Computed values

When Mn at the Si position (Mn_Si) in 4H-carborundum (4H, site Si_k, q = -2, 2S = 5, n_def = 1 × 10²⁰ cm⁻³, no phonon-carrier scattering) is calculated with PBEsol (partly with r²SCAN force constants) + T-matrix and Boltzmann transport (remark: the same calculation in r2SCAN missed its lab check on dopants that give free carriers; the defect's scattering is probably a little low; leaves out scattering by the defect's spin or reorientation), the 300 K lattice thermal conductivity k_⊥c is 205 W m-1 K-1 and the κ_L ∥ c at 300 K is 183 W m-1 K-1.